We ran r²SCAN on orthorhombic Hf2Si2TaZr (Fmm2, No. 42) and found that its bulk resistivity at room temperature is 26.5 μΩ·cm.

We ran MS-PBEl on rhombohedral CdGaSSb (R3m, No. 160) and found that its electron effective mass m* is 0.05 m0.

When rhombohedral Al3As5BGa (R3m, No. 160) is calculated with PBEsol, the lowest Γ-point phonon frequency excluding acoustic modes (imaginary reported as negative) is 47.54 1/cm.

When CdAsSe3 (R-3) is calculated with HSE06+D3(BJ), the calculated energy gap is 1.85 eV.